Calculated properties

formula & system & method & remark & result \\
\hline
TiN(111), with a full layer of O in the places of the next N, and H on one O in three, carrying the product of O-H* + CoCp2 → O-Co(C5H5)* + CpH & reaction Co(C5H5)* + H2 → CoH* + CpH, surface cell area 0.93 nm², p = 10 Pa & transition-state theory on r2SCAN+rVV10 & not checked against measurements; the precursor's own reaction is doubtful; the reference surface isn't in its lowest form & log10 of the net turnover frequency in s⁻¹ at 150 °C, neglecting competing reactions -12.6; log10 of the net turnover frequency in s⁻¹ at 250 °C, neglecting competing reactions -8.9; log10 of the net turnover frequency in s⁻¹ at 350 °C, neglecting competing reactions -6.3; log10 of the net turnover frequency in s⁻¹ at 450 °C, neglecting competing reactions -4.5 \\
amorphous HfO$_{2}$ with 6.7 OH per 100 Å² of surface & reaction O-H* + HfCpCl3 → O-Hf(C5H5)Cl2* + HCl (HfCpCl3 = trichloro(cyclopentadienyl)hafnium) at a full inhibitor layer of acetic acid (bound by AcOH + OH* → C2H3O2* + H2O; 6.7 per nm²), less one molecule per cell,, simulation cell cross-section 1.19 nm² & rev-vdW-DF2//r2SCAN+rVV10 & not checked against measurements; a surface atom is drawn up, over an unknown barrier; one patch of a glass that a learned potential made & E(adsorbed products) − E(separated reactants) 0.89 eV; energy of the separated products relative to the separated reactants 1.22 eV \\
amorphous Al$_{2}$O$_{3}$ with 7.2 OH per 100 Å² of surface & reaction O-[C5H10F3Si]* + MoO2Cl2 → O-MoO2Cl* + [C5H10F3Si]Cl at a full inhibitor layer of (dimethylamino)dimethyl(3,3,3-trifluoropropyl)silane (bound by SiMe2(C2H4CF3)(NMe2) + H* → SiC5H10F3* + C2H7N; 1.8 per nm²), less one molecule per cell,, simulation cell cross-section 1.11 nm² & r2SCAN+rVV10 & not checked against measurements; one patch of a glass that a learned potential made; the slab has a lower form & transition-state energy referenced to the reactants at infinite separation 0.13 eV; energy barrier with respect to the adsorbed state 1.65 eV; E(adsorbed products) − E(separated reactants) -1.01 eV; energy of the separated products relative to the separated reactants -0.38 eV \\
clean copper (111) surface & reaction C8H18O3P* → C8H17* + HO3P* at a full inhibitor layer of octylphosphonic acid (bound by OctPO3H2 → PC8H18O3* + ½ H2; 5.4 per nm²), simulation cell cross-section 1.48 nm² & r2SCAN+rVV10 & a surface atom is also pulled from its site; an unconfirmed saddle; other bonds change too & Bader net atomic charge of the reacting Cu at the saddle point 0.62 e; Bader net atomic charge of the reacting C at the saddle point -0.19 e; Bader net atomic charge of the reacting P at the saddle point 2.96 e \\
clean ruthenium (0001) surface & reaction Ru(tmm)(CO)3 → C7H5O3Ru* + H* (by C-H scission; Ru(tmm)(CO)3 = tricarbonyl(trimethylenemethane)ruthenium) at a full inhibitor layer of benzenethiol (bound by PhSH → C6H5S* + ½ H2; 1.9 per nm²), simulation cell cross-section 1.57 nm² & r2SCAN+rVV10 & the inhibitors move aside, over an unknown barrier & Bader net atomic charge of the reacting Ru at the saddle point 0.09 e; Bader net atomic charge of the reacting C at the saddle point -0.30 e; Bader net atomic charge of the reacting H at the saddle point -0.04 e \\
bare W(110) & reaction HfCl4 → HfCl3* + Cl* at a full inhibitor layer of 1-hexyne (bound by BuCCH → C6H9* + ½ H2; 5.4 per nm²), less one molecule per cell,, 1.48 nm² cell, gas at 10 Pa & transition-state theory on r2SCAN+rVV10 & not checked against measurements; from a constrained structure, not a true saddle; the top may be a constrained point on the way into the layer; with estimated vibrations & log10 A (s⁻¹), reaction from the adsorbed state, 250 °C 11.6 \\
methylated amorphous SiO$_{2}$ with 2.8 × 10¹⁴ Si-CH$_{3}$/cm² and 1.4 × 10¹⁴ OH/cm² (SiOCH model) & bis(cyclopentadienyl)nickel adsorbed, simulation cell cross-section 1.45 nm² & rev-vdW-DF2//r2SCAN+rVV10 & not checked against measurements; one patch of a glass that a learned potential made; the slab may have a lower form & energy change on adsorption of the intact molecule (negative if bound) -0.55 eV \\
β-Si3N4(0001) with 6.0 OH and 6.0 NH per nm², carrying the product of O-H* + Mo(C6H6)2 → O-Mo(C6H6)(C6H6·H)* & reaction Mo(C6H6)(C6H6·H)* + H2 → Mo(C6H6·H)(H2)* + C6H6 (with the co-reactant's H-H bond parted), surface cell area 1.50 nm², p = 10 Pa & transition-state theory on r2SCAN+rVV10 & not checked against measurements; a lower path may exist; a structure isn't fully relaxed; its electronic state is in doubt; the saddle may be that of another motion; the slab has a lower form & Arrhenius activation energy of the surface reaction starting from the adsorbed state at 250 °C 0.88 eV; log10 A (s⁻¹), reaction from the adsorbed state, 250 °C 12.2; log10 of the surface reaction rate constant relative to the adsorbed state, k in s⁻¹, T = 250 °C 3.7; log10(k$_{rev}$/s⁻¹) at 250 °C 4.9; log10 of the probability of reaction per gas-surface collision at 250 °C -9.2 \\
bare Mo(110) & reaction MoF6 → MoF4* + F* + F* at a full inhibitor layer of butanethiol (bound by BuSH → C4H9S* + ½ H2; 5.9 per nm²), 1.54 nm² cell, gas at 10 Pa & transition-state theory on r2SCAN+rVV10 & not checked against measurements; each molecule is taken to wait as the bound ion; from a constrained structure, not a true saddle; the inhibitors move aside, over an unknown barrier; the top may be a constrained point on the way into the layer; with estimated vibrations & log10(k$_{rev}$/s⁻¹) at 400 °C 0.7 \\